First-principles data

Q: What does r2SCAN give for Ge₂ZrSnO₆ (space group Pm)?
A: The volume is 13.8 Å³ per atom.

Q: What does HSE12s give for ordered LaAl₀.₅In₀.₅O₃ (space group R-3) (on the lattice of La2ScAlO6)?
A: The onset of strong absorption (10 per μm) is 6.800 eV, the reflectance at 589 nm is 11.13 %, the refractive index at 589 nm is 2.001, the extinction coefficient at 589 nm is 0.000, the refractive index at 193 nm is 2.552 and the extinction coefficient at 193 nm is 0.000.

Task: estimate the HSE06 result for U2Ta (space group P6/mmm).
Answer: energy of formation -0.03 eV per atom

Task: estimate the PBEsol result for Ca₄Pt₄AlCd (space group Pmmm).
Answer: energy of formation -0.84 eV per atom

Task: estimate the HSE06 result for Sr4As2ClBr (space group P-1) (P-1 order).
Answer: calculated band gap 2.08 eV

Q: What does rev-vdW-DF2 give for HfPtS₄ (space group P2/m)?
A: The energy of formation is -1.02 eV per atom.

Task: estimate the PBEsol result for La2ScInO6 (space group C2/m).
Answer: calculated band gap 4.20 eV

Task: estimate the revTPSS result for YAg₂Al₂ (space group I4/mmm).
Answer: energy of formation -0.28 eV per atom

Q: What does PBEsol give for InGaAl₅N₇ (space group R3m)?
A: The static permittivity is 9.5.

Task: estimate the PBEsol result for Lu₃ScSb₄ (space group Pm-3m) (-1.5% uniaxial strain along [111]) (remark: doubtful).
Answer: extinction coefficient at 589 nm 2.202

Q: What does mBJ give for NaMnPO₅ (space group P-1)?
A: The calculated smallest direct gap is 2.355 eV.

Task: estimate the r2SCAN result for Ge₂Si (space group I4/mcm).
Answer: calculated band gap 0.00 eV

Q: What does r2SCAN+D3(BJ) give for Ag2TeCl6 (space group R-3) (+0.5% biaxial strain in the (11-20) plane)?
A: The lattice constant c is 17.13 Å, the density is 4.088 g/cm³, the mean distance to the nearest neighbour is 2.580 Å, the shortest distance from Cl to its first shell of neighbours is 2.560 Å, the longest distance from Cl to its first shell of neighbours is 2.922 Å and the strain normal to the (11-20) plane is -0.398 %.

Q: What does mBEEF give for TaNi₇ (space group I4/mmm) (on the lattice of TaPd7)?
A: The net moment is 0.42 μB per atom.

Task: estimate the r2SCAN result for MgCd₅Se₂Te₄ (space group P3m1).
Answer: energy of formation -0.69 eV per atom

Q: What does r2SCAN give for AgBC₄N₄ (space group P-43m)?
A: The calculated smallest direct gap is 4.635 eV.